Computed values

When Ge$_{15}$P in C2/m, no. 12 (distant pair) is calculated with GGA-PBEsol, the minimum P–P separation is 4.756 Å.